We ran HSE06 on the Pt-Ni-Ag-Al compound PtNiAgAl₃ (No. 99) and found that its average volume per atom is 14.2 Å3/atom.